Relaxed structures from a DFT study of Nb at the Σ13 (31-40)[0001] symmetric tilt grain boundary in hcp Ru

They can include metastable forms and reference structures, such as a clean host or a free molecule. Learned potentials proposed many of the starting structures, and made any amorphous part.

A periodic cell (1 Nb and 143 Ru atoms), relaxed in r2SCAN with the first 24 atoms held:
144
Lattice="8.5247 0 0 4.2623 9.7498 0 0 0 23.9904" pbc="T T T"
Ru 3.197 2.252 0.565
Ru 7.459 2.252 0.565
Ru 5.328 8.077 0.669
Ru 9.591 8.077 0.669
Ru 7.459 9.561 0.87
Ru 11.722 9.561 0.87
Ru 5.328 5.434 0.982
Ru 9.591 5.434 0.982
Ru 3.197 6.902 1.822
Ru 7.459 6.902 1.822
Ru 5.328 2.799 1.96
Ru 9.591 2.799 1.96
Ru 5.328 7.674 22.031
Ru 9.591 7.674 22.031
Ru 3.197 2.027 22.169
Ru 7.459 2.027 22.169
Ru 1.066 0.559 23.008
Ru 5.328 0.559 23.008
Ru 3.197 4.686 23.12
Ru 7.459 4.686 23.12
Ru 5.328 3.202 23.321
Ru 9.591 3.202 23.321
Ru 3.197 7.127 23.426
Ru 7.459 7.127 23.426
Ru 3.197 4.315 2.213
Ru 7.46 4.315 2.213
Ru 1.066 0.194 2.474
Ru 5.328 0.194 2.479
Ru 3.196 1.639 3.041
Ru 7.461 1.639 3.041
Ru 5.328 7.293 3.235
Ru 9.591 7.292 3.23
Ru 7.458 8.797 3.569
Ru 11.724 8.798 3.569
Ru 5.329 4.689 3.74
Ru 9.591 4.688 3.738
Ru 3.197 6.159 4.318
Ru 7.46 6.159 4.318
Ru 1.066 2.065 4.532
Ru 5.329 2.06 4.527
Ru 3.199 3.56 4.855
Ru 7.459 3.56 4.855
Ru 5.33 9.203 5.072
Ru 9.591 9.196 5.069
Ru 3.199 0.932 5.621
Ru 7.458 0.932 5.62
Ru 5.328 6.566 5.816
Ru 9.591 6.568 5.818
Ru 7.457 8.072 6.169
Ru 11.726 8.073 6.169
Ru 5.329 3.955 6.368
Ru 9.591 3.96 6.369
Ru 3.201 5.436 6.909
Ru 7.456 5.436 6.909
Ru 1.067 1.319 7.131
Ru 5.329 1.326 7.131
Ru 3.199 2.826 7.46
Ru 7.459 2.826 7.46
Ru 9.592 8.49 7.647
Ru 5.329 8.49 7.67
Ru 3.202 0.19 8.255
Ru 7.456 0.19 8.256
Ru 5.329 5.814 8.416
Ru 9.592 5.8 8.399
Ru 3.222 7.326 8.748
Ru 7.437 7.327 8.748
Ru 9.591 3.243 8.959
Ru 5.329 3.251 8.951
Ru 3.192 4.703 9.502
Ru 7.466 4.703 9.502
Ru 1.068 0.586 9.752
Ru 5.33 0.624 9.772
Ru 3.191 2.091 10.034
Ru 7.47 2.091 10.034
Ru 5.33 7.723 10.175
Nb 9.592 7.825 10.19
Ru 7.378 9.234 11.049
Ru 11.804 9.235 11.046
Ru 5.33 5.035 11.102
Ru 9.592 5.073 11.102
Ru 3.253 6.535 11.342
Ru 7.406 6.535 11.342
Ru 5.331 2.625 11.44
Ru 9.593 2.631 11.441
Ru 5.33 7.517 12.57
Ru 9.594 7.463 12.591
Ru 3.197 1.676 12.672
Ru 7.463 1.676 12.672
Ru 5.33 0.169 12.833
Ru 1.067 0.206 12.906
Ru 3.201 4.307 12.987
Ru 7.456 4.307 12.986
Ru 5.329 2.828 13.826
Ru 9.592 2.839 13.828
Ru 3.208 6.935 13.964
Ru 7.453 6.935 13.963
Ru 5.33 5.423 14.216
Ru 9.592 5.414 14.228
Ru 7.469 9.545 14.476
Ru 11.715 9.545 14.476
Ru 5.33 8.105 15.047
Ru 9.592 8.093 15.049
Ru 3.198 2.448 15.241
Ru 7.46 2.448 15.24
Ru 1.067 0.943 15.577
Ru 5.329 0.94 15.577
Ru 3.199 5.053 15.748
Ru 7.459 5.054 15.748
Ru 5.329 3.585 16.32
Ru 9.591 3.587 16.326
Ru 7.459 7.689 16.535
Ru 11.725 7.689 16.535
Ru 5.329 6.185 16.861
Ru 9.591 6.185 16.863
Ru 3.197 0.549 17.076
Ru 7.459 0.549 17.076
Ru 5.329 8.819 17.624
Ru 9.591 8.815 17.618
Ru 3.199 3.183 17.82
Ru 7.46 3.183 17.82
Ru 1.066 1.677 18.179
Ru 5.329 1.675 18.175
Ru 3.198 5.794 18.373
Ru 7.46 5.793 18.373
Ru 5.329 4.312 18.918
Ru 9.592 4.311 18.918
Ru 7.462 8.426 19.134
Ru 11.722 8.426 19.134
Ru 5.329 6.923 19.462
Ru 9.591 6.922 19.463
Ru 3.198 1.274 19.673
Ru 7.459 1.274 19.673
Ru 5.329 9.557 20.25
Ru 9.591 9.559 20.252
Ru 3.198 3.918 20.417
Ru 7.46 3.918 20.417
Ru 1.066 2.41 20.757
Ru 5.329 2.411 20.756
Ru 3.197 6.51 20.953
Ru 7.459 6.511 20.953
Ru 5.328 5.067 21.512
Ru 9.591 5.067 21.512
Ru 7.46 9.188 21.777
Ru 11.722 9.188 21.777

A slab (1 Nb and 144 Ru atoms, net moment 2.6 μB), relaxed in r2SCAN with the first 24 atoms held:
145
Lattice="8.5247 0 0 4.2623 9.7498 0 0 0 35.93" pbc="T T F"
Ru 5.33 7.684 16.009
Ru 9.592 7.684 16.009
Ru 3.198 2.045 16.14
Ru 7.461 2.045 16.14
Ru 1.067 0.569 16.972
Ru 5.33 0.569 16.972
Ru 3.198 4.705 17.089
Ru 7.461 4.705 17.089
Ru 5.33 3.214 17.297
Ru 9.592 3.214 17.297
Ru 3.198 7.139 17.406
Ru 7.461 7.139 17.406
Ru 3.198 2.265 18.526
Ru 7.461 2.265 18.526
Ru 5.33 8.091 18.634
Ru 9.592 8.091 18.634
Ru 7.461 9.581 18.842
Ru 11.723 9.581 18.842
Ru 5.33 5.447 18.957
Ru 9.592 5.447 18.957
Ru 3.198 6.922 19.791
Ru 7.461 6.922 19.791
Ru 5.33 2.812 19.922
Ru 9.592 2.812 19.922
Nb 7.465 8.777 5.977
Ru 9.609 7.387 6.45
Ru 5.308 7.391 6.451
Ru 7.462 1.672 6.689
Ru 3.198 1.757 6.659
Ru 1.076 0.124 7.03
Ru 5.317 0.126 7.03
Ru 3.198 4.294 7.248
Ru 7.46 4.255 7.264
Ru 5.313 2.838 7.651
Ru 9.607 2.836 7.65
Ru 7.459 6.911 7.829
Ru 3.197 6.927 7.89
Ru 5.333 5.446 8.291
Ru 9.588 5.445 8.29
Ru 11.722 9.539 8.506
Ru 7.46 9.567 8.492
Ru 5.336 8.075 8.93
Ru 9.584 8.074 8.929
Ru 3.198 2.445 9.145
Ru 7.46 2.445 9.133
Ru 1.069 0.959 9.566
Ru 5.327 0.959 9.566
Ru 7.461 5.049 9.798
Ru 3.198 5.074 9.785
Ru 5.325 3.568 10.23
Ru 9.595 3.568 10.231
Ru 7.46 7.69 10.46
Ru 11.723 7.685 10.469
Ru 5.336 6.184 10.866
Ru 9.586 6.185 10.866
Ru 3.198 0.568 11.105
Ru 7.46 0.555 11.075
Ru 5.332 8.822 11.565
Ru 9.588 8.822 11.565
Ru 3.198 3.187 11.78
Ru 7.46 3.19 11.772
Ru 1.062 1.682 12.159
Ru 5.335 1.682 12.159
Ru 3.198 5.812 12.366
Ru 7.46 5.813 12.37
Ru 5.327 4.324 12.873
Ru 9.592 4.324 12.872
Ru 7.461 8.436 13.086
Ru 11.723 8.439 13.084
Ru 5.33 6.936 13.441
Ru 9.591 6.936 13.441
Ru 3.198 1.288 13.648
Ru 7.461 1.287 13.651
Ru 5.328 9.566 14.218
Ru 9.592 9.566 14.218
Ru 3.198 3.932 14.377
Ru 7.46 3.931 14.376
Ru 1.067 2.42 14.729
Ru 5.33 2.42 14.729
Ru 3.198 6.526 14.931
Ru 7.46 6.525 14.932
Ru 5.329 5.076 15.478
Ru 9.592 5.076 15.478
Ru 7.461 9.199 15.749
Ru 11.723 9.199 15.749
Ru 3.198 4.327 20.178
Ru 7.46 4.327 20.178
Ru 1.067 0.204 20.452
Ru 5.329 0.204 20.453
Ru 3.198 1.655 21
Ru 7.46 1.655 21.001
Ru 5.33 7.301 21.201
Ru 9.592 7.301 21.202
Ru 7.46 8.809 21.554
Ru 11.722 8.809 21.554
Ru 5.329 4.699 21.71
Ru 9.591 4.699 21.71
Ru 3.198 6.17 22.283
Ru 7.46 6.17 22.283
Ru 1.067 2.063 22.49
Ru 5.329 2.063 22.49
Ru 3.198 3.568 22.841
Ru 7.46 3.568 22.841
Ru 5.329 9.199 23.059
Ru 9.591 9.199 23.059
Ru 3.198 0.937 23.565
Ru 7.46 0.937 23.564
Ru 5.329 6.56 23.779
Ru 9.592 6.56 23.779
Ru 7.46 8.07 24.159
Ru 11.723 8.07 24.159
Ru 5.329 3.954 24.353
Ru 9.591 3.954 24.353
Ru 3.198 5.44 24.853
Ru 7.46 5.44 24.853
Ru 1.067 1.313 25.067
Ru 5.33 1.313 25.067
Ru 3.198 2.816 25.449
Ru 7.46 2.816 25.449
Ru 5.329 8.462 25.707
Ru 9.591 8.462 25.707
Ru 3.198 0.206 26.167
Ru 7.461 0.206 26.167
Ru 5.329 5.846 26.362
Ru 9.591 5.846 26.362
Ru 7.46 7.339 26.79
Ru 11.723 7.339 26.79
Ru 5.329 3.2 26.95
Ru 9.591 3.2 26.95
Ru 3.197 4.669 27.436
Ru 7.46 4.67 27.437
Ru 1.067 0.572 27.659
Ru 5.33 0.572 27.659
Ru 3.196 2.08 28.07
Ru 7.459 2.08 28.069
Ru 5.329 7.711 28.282
Ru 9.591 7.711 28.282
Ru 7.46 9.135 28.684
Ru 11.723 9.135 28.684
Ru 5.328 4.927 28.871
Ru 9.592 4.927 28.871
Ru 3.197 6.565 29.231
Ru 7.46 6.565 29.232
Ru 5.33 2.649 29.432
Ru 9.59 2.649 29.432

A slab (1 Nb and 143 Ru atoms, net moment 1 μB), relaxed in r2SCAN with the first 24 atoms held:
144
Lattice="8.5247 0 0 4.2623 9.7498 0 0 0 35.93" pbc="T T F"
Ru 5.33 7.684 16.009
Ru 9.592 7.684 16.009
Ru 3.198 2.045 16.14
Ru 7.461 2.045 16.14
Ru 1.067 0.569 16.972
Ru 5.33 0.569 16.972
Ru 3.198 4.705 17.089
Ru 7.461 4.705 17.089
Ru 5.33 3.214 17.297
Ru 9.592 3.214 17.297
Ru 3.198 7.139 17.406
Ru 7.461 7.139 17.406
Ru 3.198 2.265 18.526
Ru 7.461 2.265 18.526
Ru 5.33 8.091 18.634
Ru 9.592 8.091 18.634
Ru 7.461 9.581 18.842
Ru 11.723 9.581 18.842
Ru 5.33 5.447 18.957
Ru 9.592 5.447 18.957
Ru 3.198 6.922 19.791
Ru 7.461 6.922 19.791
Ru 5.33 2.812 19.922
Ru 9.592 2.812 19.922
Ru 5.328 7.522 6.499
Ru 9.591 7.522 6.499
Ru 3.197 1.688 6.7
Ru 7.46 1.688 6.7
Ru 1.067 0.05 7.06
Ru 5.329 0.05 7.06
Ru 3.198 4.258 7.247
Ru 7.46 4.258 7.247
Ru 5.329 2.834 7.649
Ru 9.591 2.834 7.649
Ru 3.196 6.953 7.862
Ru 7.459 6.953 7.862
Ru 5.33 5.445 8.273
Ru 9.592 5.445 8.273
Ru 7.46 9.542 8.494
Ru 11.722 9.542 8.494
Ru 5.329 8.072 8.981
Ru 9.591 8.072 8.981
Ru 3.198 2.462 9.142
Ru 7.46 2.462 9.142
Ru 1.067 0.969 9.569
Ru 5.329 0.969 9.569
Ru 3.198 5.079 9.764
Ru 7.461 5.079 9.764
Ru 5.329 3.585 10.224
Ru 9.591 3.585 10.224
Ru 7.46 7.689 10.482
Ru 11.723 7.689 10.482
Ru 5.329 6.185 10.864
Ru 9.592 6.185 10.864
Ru 3.198 0.563 11.078
Ru 7.46 0.563 11.078
Ru 5.329 8.827 11.578
Ru 9.591 8.827 11.578
Ru 3.198 3.193 11.772
Ru 7.46 3.193 11.772
Ru 1.067 1.683 12.152
Ru 5.329 1.683 12.152
Ru 3.198 5.81 12.367
Ru 7.46 5.81 12.367
Ru 5.329 4.322 12.872
Ru 9.591 4.322 12.872
Ru 7.46 8.441 13.09
Ru 11.722 8.441 13.09
Ru 5.329 6.936 13.441
Ru 9.592 6.936 13.441
Ru 3.198 1.294 13.648
Ru 7.46 1.294 13.648
Ru 5.329 9.572 14.221
Ru 9.592 9.572 14.221
Ru 3.198 3.932 14.377
Ru 7.46 3.932 14.377
Ru 1.067 2.425 14.729
Ru 5.33 2.425 14.729
Ru 3.198 6.527 14.93
Ru 7.46 6.528 14.93
Ru 5.329 5.077 15.479
Ru 9.592 5.077 15.478
Ru 7.46 9.199 15.753
Ru 11.723 9.199 15.753
Ru 3.198 4.327 20.178
Ru 7.46 4.326 20.177
Ru 1.067 0.202 20.454
Ru 5.33 0.202 20.454
Ru 3.198 1.653 21.001
Ru 7.461 1.654 21.001
Ru 5.33 7.302 21.203
Ru 9.591 7.301 21.203
Ru 7.46 8.806 21.554
Ru 11.722 8.806 21.563
Ru 5.328 4.699 21.708
Ru 9.592 4.699 21.708
Ru 3.198 6.169 22.284
Ru 7.46 6.173 22.284
Ru 1.065 2.067 22.49
Ru 5.331 2.067 22.489
Ru 3.198 3.567 22.836
Ru 7.46 3.572 22.841
Ru 5.331 9.202 23.058
Ru 9.589 9.202 23.059
Ru 3.198 0.942 23.569
Ru 7.46 0.937 23.562
Ru 5.329 6.563 23.78
Ru 9.592 6.563 23.78
Ru 7.46 8.071 24.162
Ru 11.723 8.075 24.154
Ru 5.327 3.955 24.351
Ru 9.593 3.955 24.351
Ru 7.46 5.44 24.849
Ru 3.197 5.444 24.862
Ru 1.065 1.311 25.069
Ru 5.332 1.311 25.069
Ru 3.199 2.809 25.438
Ru 7.46 2.819 25.442
Ru 5.323 8.462 25.71
Ru 9.597 8.462 25.71
Ru 3.198 0.207 26.172
Ru 7.46 0.21 26.181
Ru 5.328 5.849 26.375
Ru 9.592 5.849 26.375
Ru 3.197 7.314 26.784
Ru 7.46 7.346 26.798
Ru 5.321 3.199 26.945
Ru 9.598 3.2 26.945
Ru 3.197 4.684 27.441
Ru 7.459 4.68 27.409
Ru 1.067 0.582 27.661
Ru 5.329 0.582 27.661
Ru 3.196 2.083 28.078
Ru 7.459 2.093 28.064
Ru 5.304 7.699 28.29
Ru 9.615 7.698 28.29
Ru 7.46 9.142 28.684
Ru 11.722 9.223 28.701
Ru 5.384 4.934 28.882
Ru 9.535 4.935 28.881
Ru 7.459 6.584 29.228
Nb 3.198 6.494 29.323
Ru 5.315 2.641 29.436
Ru 9.605 2.64 29.436

A slab (1 Nb and 143 Ru atoms, net moment 3.1 μB), relaxed in r2SCAN with the first 24 atoms held:
144
Lattice="8.5247 0 0 4.2623 9.7498 0 0 0 35.93" pbc="T T F"
Ru 5.33 7.684 16.009
Ru 9.592 7.684 16.009
Ru 3.198 2.045 16.14
Ru 7.461 2.045 16.14
Ru 1.067 0.569 16.972
Ru 5.33 0.569 16.972
Ru 3.198 4.705 17.089
Ru 7.461 4.705 17.089
Ru 5.33 3.214 17.297
Ru 9.592 3.214 17.297
Ru 3.198 7.139 17.406
Ru 7.461 7.139 17.406
Ru 3.198 2.265 18.526
Ru 7.461 2.265 18.526
Ru 5.33 8.091 18.634
Ru 9.592 8.091 18.634
Ru 7.461 9.581 18.842
Ru 11.723 9.581 18.842
Ru 5.33 5.447 18.957
Ru 9.592 5.447 18.957
Ru 3.198 6.922 19.791
Ru 7.461 6.922 19.791
Ru 5.33 2.812 19.922
Ru 9.592 2.812 19.922
Ru 5.328 7.522 6.499
Ru 9.591 7.522 6.499
Ru 3.197 1.688 6.7
Ru 7.46 1.688 6.7
Ru 1.067 0.05 7.06
Ru 5.329 0.05 7.06
Ru 3.198 4.258 7.247
Ru 7.46 4.258 7.247
Ru 5.329 2.834 7.649
Ru 9.591 2.834 7.649
Ru 3.196 6.953 7.862
Ru 7.459 6.953 7.862
Ru 5.33 5.445 8.272
Ru 9.592 5.445 8.272
Ru 7.46 9.542 8.494
Ru 11.722 9.542 8.494
Ru 5.329 8.072 8.981
Ru 9.591 8.072 8.981
Ru 3.198 2.462 9.142
Ru 7.46 2.462 9.142
Ru 1.067 0.969 9.569
Ru 5.329 0.969 9.569
Ru 3.198 5.078 9.764
Ru 7.461 5.079 9.764
Ru 5.329 3.585 10.224
Ru 9.591 3.585 10.224
Ru 7.46 7.688 10.482
Ru 11.723 7.689 10.482
Ru 5.33 6.185 10.864
Ru 9.592 6.185 10.864
Ru 3.198 0.563 11.078
Ru 7.46 0.563 11.078
Ru 5.329 8.827 11.577
Ru 9.591 8.827 11.577
Ru 3.198 3.193 11.771
Ru 7.46 3.193 11.772
Ru 1.067 1.683 12.152
Ru 5.329 1.683 12.152
Ru 3.198 5.81 12.367
Ru 7.46 5.81 12.367
Ru 5.329 4.322 12.872
Ru 9.591 4.322 12.872
Ru 7.46 8.441 13.09
Ru 11.722 8.441 13.09
Ru 5.329 6.936 13.441
Ru 9.591 6.936 13.441
Ru 3.198 1.293 13.648
Ru 7.46 1.294 13.648
Ru 5.329 9.572 14.221
Ru 9.592 9.572 14.222
Ru 3.198 3.932 14.377
Ru 7.46 3.932 14.376
Ru 1.067 2.424 14.729
Ru 5.33 2.424 14.73
Ru 3.198 6.528 14.93
Ru 7.46 6.527 14.931
Ru 5.33 5.077 15.479
Ru 9.592 5.077 15.479
Ru 7.46 9.199 15.752
Ru 11.723 9.199 15.753
Ru 3.198 4.326 20.179
Ru 7.461 4.326 20.178
Ru 1.068 0.203 20.455
Ru 5.328 0.203 20.456
Ru 3.198 1.653 20.999
Ru 7.46 1.654 21.005
Ru 5.329 7.302 21.201
Ru 9.592 7.302 21.201
Ru 7.46 8.808 21.557
Ru 11.722 8.807 21.553
Ru 5.33 4.701 21.708
Ru 9.591 4.701 21.709
Ru 3.198 6.171 22.279
Ru 7.46 6.174 22.284
Ru 1.069 2.065 22.489
Ru 5.327 2.065 22.489
Ru 3.198 3.571 22.845
Ru 7.46 3.57 22.838
Ru 5.327 9.2 23.058
Ru 9.592 9.2 23.058
Ru 3.198 0.935 23.563
Ru 7.46 0.941 23.554
Ru 5.329 6.561 23.778
Ru 9.593 6.561 23.777
Ru 7.46 8.07 24.165
Ru 11.723 8.073 24.173
Ru 5.328 3.951 24.353
Ru 9.591 3.951 24.353
Ru 3.198 5.433 24.846
Ru 7.46 5.441 24.849
Ru 1.064 1.311 25.063
Ru 5.332 1.31 25.063
Ru 3.198 2.809 25.446
Ru 7.46 2.816 25.441
Ru 5.324 8.461 25.722
Ru 9.596 8.461 25.722
Ru 3.198 0.196 26.17
Ru 7.46 0.189 26.166
Ru 5.326 5.847 26.359
Ru 9.594 5.847 26.359
Ru 7.46 7.341 26.792
Ru 11.723 7.346 26.784
Ru 5.33 3.202 26.942
Ru 9.59 3.201 26.942
Ru 3.197 4.664 27.424
Ru 7.46 4.671 27.434
Ru 1.062 0.574 27.671
Ru 5.334 0.574 27.671
Ru 3.197 2.088 28.083
Ru 7.459 2.12 28.071
Ru 5.325 7.703 28.285
Ru 9.595 7.704 28.285
Ru 7.46 9.123 28.681
Nb 11.723 9.182 28.808
Ru 5.325 4.926 28.871
Ru 9.595 4.926 28.872
Ru 7.46 6.536 29.239
Ru 3.197 6.483 29.26
Ru 5.324 2.647 29.428
Ru 9.595 2.647 29.428

A slab (1 Nb and 143 Ru atoms, net moment 1.3 μB), relaxed in r2SCAN with the first 24 atoms held:
144
Lattice="8.5247 0 0 4.2623 9.7498 0 0 0 35.93" pbc="T T F"
Ru 5.33 7.684 16.009
Ru 9.592 7.684 16.009
Ru 3.198 2.045 16.14
Ru 7.461 2.045 16.14
Ru 1.067 0.569 16.972
Ru 5.33 0.569 16.972
Ru 3.198 4.705 17.089
Ru 7.461 4.705 17.089
Ru 5.33 3.214 17.297
Ru 9.592 3.214 17.297
Ru 3.198 7.139 17.406
Ru 7.461 7.139 17.406
Ru 3.198 2.265 18.526
Ru 7.461 2.265 18.526
Ru 5.33 8.091 18.634
Ru 9.592 8.091 18.634
Ru 7.461 9.581 18.842
Ru 11.723 9.581 18.842
Ru 5.33 5.447 18.957
Ru 9.592 5.447 18.957
Ru 3.198 6.922 19.791
Ru 7.461 6.922 19.791
Ru 5.33 2.812 19.922
Ru 9.592 2.812 19.922
Ru 5.328 7.522 6.499
Ru 9.591 7.522 6.499
Ru 3.197 1.688 6.7
Ru 7.46 1.688 6.7
Ru 1.066 0.05 7.06
Ru 5.329 0.05 7.06
Ru 3.198 4.258 7.247
Ru 7.46 4.258 7.247
Ru 5.329 2.834 7.649
Ru 9.591 2.834 7.649
Ru 3.196 6.952 7.862
Ru 7.459 6.953 7.862
Ru 5.33 5.445 8.273
Ru 9.592 5.445 8.273
Ru 7.46 9.543 8.494
Ru 11.722 9.542 8.494
Ru 5.329 8.072 8.981
Ru 9.591 8.072 8.981
Ru 3.198 2.462 9.142
Ru 7.46 2.462 9.142
Ru 1.067 0.969 9.569
Ru 5.329 0.969 9.569
Ru 3.198 5.079 9.764
Ru 7.461 5.079 9.764
Ru 5.329 3.585 10.224
Ru 9.591 3.585 10.224
Ru 7.46 7.688 10.482
Ru 11.723 7.689 10.482
Ru 5.329 6.185 10.864
Ru 9.592 6.185 10.864
Ru 3.198 0.563 11.079
Ru 7.46 0.563 11.079
Ru 5.329 8.827 11.578
Ru 9.591 8.827 11.578
Ru 3.198 3.193 11.772
Ru 7.46 3.193 11.772
Ru 1.067 1.683 12.152
Ru 5.329 1.683 12.152
Ru 3.198 5.81 12.367
Ru 7.46 5.81 12.367
Ru 5.329 4.322 12.873
Ru 9.591 4.322 12.873
Ru 7.46 8.441 13.09
Ru 11.722 8.441 13.09
Ru 5.329 6.936 13.441
Ru 9.592 6.936 13.441
Ru 3.198 1.294 13.648
Ru 7.46 1.294 13.648
Ru 5.329 9.572 14.221
Ru 9.592 9.572 14.221
Ru 3.198 3.932 14.377
Ru 7.46 3.932 14.377
Ru 1.067 2.424 14.729
Ru 5.33 2.424 14.73
Ru 3.198 6.528 14.931
Ru 7.46 6.528 14.931
Ru 5.329 5.077 15.48
Ru 9.592 5.077 15.479
Ru 7.461 9.199 15.752
Ru 11.723 9.199 15.752
Ru 3.197 4.326 20.181
Ru 7.462 4.327 20.181
Ru 1.067 0.204 20.451
Ru 5.329 0.204 20.451
Ru 3.198 1.655 21.001
Ru 7.46 1.654 21.001
Ru 5.33 7.301 21.201
Ru 9.592 7.301 21.201
Ru 7.46 8.808 21.553
Ru 11.722 8.808 21.553
Ru 5.329 4.698 21.709
Ru 9.592 4.696 21.718
Ru 3.2 6.171 22.285
Ru 7.458 6.171 22.285
Ru 1.067 2.065 22.492
Ru 5.329 2.063 22.493
Ru 3.201 3.567 22.837
Ru 7.457 3.567 22.837
Ru 5.329 9.2 23.056
Ru 9.591 9.201 23.059
Ru 3.197 0.939 23.568
Ru 7.461 0.939 23.568
Ru 5.329 6.566 23.786
Ru 9.592 6.563 23.783
Ru 7.461 8.072 24.157
Ru 11.721 8.072 24.157
Ru 9.591 3.958 24.339
Ru 5.329 3.953 24.353
Ru 3.197 5.439 24.857
Ru 7.461 5.439 24.857
Ru 1.067 1.315 25.074
Ru 5.329 1.313 25.072
Ru 3.196 2.822 25.449
Ru 7.462 2.822 25.448
Ru 5.329 8.455 25.692
Ru 9.591 8.466 25.694
Ru 3.196 0.2 26.161
Ru 7.463 0.201 26.162
Ru 5.329 5.841 26.37
Ru 9.591 5.837 26.369
Ru 7.459 7.336 26.787
Ru 11.724 7.336 26.787
Ru 5.329 3.22 26.947
Ru 9.591 3.229 26.943
Ru 3.198 4.67 27.449
Ru 7.459 4.671 27.448
Ru 5.329 0.548 27.68
Ru 1.067 0.552 27.681
Ru 3.201 2.074 28.065
Ru 7.454 2.074 28.065
Ru 5.329 7.715 28.279
Ru 9.591 7.732 28.28
Ru 7.459 9.143 28.685
Ru 11.724 9.143 28.685
Ru 5.329 4.923 28.884
Ru 9.59 5.016 28.886
Ru 3.214 6.578 29.243
Ru 7.442 6.578 29.243
Ru 5.329 2.629 29.433
Nb 9.591 2.632 29.446

A slab (1 Nb and 143 Ru atoms, net moment 2.4 μB), relaxed in r2SCAN with the first 24 atoms held:
144
Lattice="8.5247 0 0 4.2623 9.7498 0 0 0 35.93" pbc="T T F"
Ru 5.33 7.684 16.009
Ru 9.592 7.684 16.009
Ru 3.198 2.045 16.14
Ru 7.461 2.045 16.14
Ru 1.067 0.569 16.972
Ru 5.33 0.569 16.972
Ru 3.198 4.705 17.089
Ru 7.461 4.705 17.089
Ru 5.33 3.214 17.297
Ru 9.592 3.214 17.297
Ru 3.198 7.139 17.406
Ru 7.461 7.139 17.406
Ru 3.198 2.265 18.526
Ru 7.461 2.265 18.526
Ru 5.33 8.091 18.634
Ru 9.592 8.091 18.634
Ru 7.461 9.581 18.842
Ru 11.723 9.581 18.842
Ru 5.33 5.447 18.957
Ru 9.592 5.447 18.957
Ru 3.198 6.922 19.791
Ru 7.461 6.922 19.791
Ru 5.33 2.812 19.922
Ru 9.592 2.812 19.922
Ru 5.328 7.522 6.5
Ru 9.591 7.522 6.5
Ru 3.197 1.688 6.7
Ru 7.46 1.688 6.7
Ru 1.067 0.05 7.06
Ru 5.329 0.05 7.06
Ru 3.198 4.258 7.247
Ru 7.46 4.258 7.247
Ru 5.329 2.834 7.649
Ru 9.591 2.834 7.649
Ru 3.196 6.953 7.862
Ru 7.459 6.953 7.862
Ru 5.329 5.445 8.273
Ru 9.592 5.445 8.273
Ru 7.46 9.542 8.494
Ru 11.722 9.542 8.494
Ru 5.329 8.072 8.981
Ru 9.591 8.072 8.981
Ru 3.198 2.462 9.142
Ru 7.46 2.462 9.142
Ru 1.067 0.969 9.569
Ru 5.329 0.969 9.569
Ru 3.198 5.079 9.764
Ru 7.461 5.079 9.764
Ru 5.329 3.585 10.224
Ru 9.591 3.585 10.224
Ru 7.46 7.688 10.482
Ru 11.723 7.688 10.482
Ru 5.329 6.185 10.864
Ru 9.592 6.185 10.864
Ru 3.198 0.563 11.079
Ru 7.46 0.563 11.078
Ru 5.329 8.827 11.578
Ru 9.591 8.827 11.578
Ru 3.198 3.193 11.772
Ru 7.46 3.193 11.772
Ru 1.067 1.683 12.152
Ru 5.329 1.683 12.152
Ru 3.198 5.81 12.367
Ru 7.46 5.81 12.367
Ru 5.329 4.322 12.873
Ru 9.591 4.322 12.872
Ru 7.46 8.441 13.09
Ru 11.722 8.441 13.09
Ru 5.329 6.936 13.441
Ru 9.591 6.936 13.441
Ru 3.198 1.293 13.648
Ru 7.46 1.294 13.648
Ru 5.329 9.572 14.221
Ru 9.591 9.572 14.221
Ru 3.198 3.932 14.377
Ru 7.46 3.932 14.377
Ru 1.067 2.425 14.729
Ru 5.33 2.425 14.73
Ru 3.198 6.527 14.931
Ru 7.46 6.527 14.931
Ru 5.329 5.077 15.479
Ru 9.592 5.077 15.479
Ru 7.461 9.2 15.752
Ru 11.723 9.199 15.752
Ru 3.198 4.325 20.187
Ru 7.461 4.326 20.18
Ru 1.067 0.204 20.451
Ru 5.329 0.204 20.451
Ru 3.198 1.653 21
Ru 7.46 1.655 21.001
Ru 5.329 7.304 21.202
Ru 9.592 7.304 21.202
Ru 7.46 8.808 21.552
Ru 11.722 8.808 21.553
Ru 5.33 4.702 21.71
Ru 9.59 4.701 21.71
Ru 3.198 6.173 22.278
Ru 7.46 6.175 22.284
Ru 1.068 2.065 22.491
Ru 5.328 2.066 22.491
Ru 3.198 3.571 22.84
Ru 7.46 3.569 22.841
Ru 5.329 9.203 23.06
Ru 9.591 9.203 23.06
Ru 3.198 0.942 23.573
Ru 7.46 0.941 23.564
Ru 5.33 6.556 23.776
Ru 9.591 6.557 23.776
Ru 7.46 8.073 24.165
Ru 11.723 8.073 24.157
Ru 5.325 3.951 24.355
Ru 9.595 3.951 24.356
Ru 3.198 5.439 24.848
Ru 7.46 5.435 24.852
Ru 1.076 1.311 25.079
Ru 5.32 1.311 25.079
Ru 7.46 2.811 25.436
Ru 3.198 2.811 25.455
Ru 5.333 8.463 25.703
Ru 9.587 8.463 25.703
Ru 7.46 0.192 26.145
Ru 3.198 0.216 26.161
Ru 5.33 5.848 26.359
Ru 9.59 5.847 26.358
Ru 7.46 7.34 26.788
Ru 11.722 7.348 26.779
Ru 5.354 3.219 26.962
Ru 9.565 3.218 26.962
Ru 3.198 4.705 27.413
Ru 7.46 4.675 27.437
Ru 1.044 0.566 27.662
Ru 5.352 0.565 27.662
Ru 7.459 2.066 28.038
Nb 3.197 2.169 28.31
Ru 5.328 7.709 28.281
Ru 9.592 7.708 28.281
Ru 7.46 9.112 28.687
Ru 11.722 9.131 28.688
Ru 5.331 4.935 28.872
Ru 9.588 4.935 28.872
Ru 3.197 6.57 29.232
Ru 7.46 6.56 29.232
Ru 5.444 2.643 29.494
Ru 9.475 2.643 29.494
